First-principles data

## clean (110) surface of RuAl, Ru atom (in C14H17Ru; bonded to 8 C, and to 2 Al and Ru of the surface) of reacted Ru(EtCp)2 (split into C14H17Ru (on Al and Ru) and H (on Ru)), 1.00 nm⁻² coverage
PBEsol ΔSCF on r2SCAN+rVV10 geometries results
remark: not checked against measurements; other products may be lower; less sure for a transition metal in a compound
core-level Ru 3d5/2 binding-energy shift (relative to Ru bonded to 10 C in gaseous Ru(EtCp)2, after adding the adsorbate-free surface's work function): -0.67 eV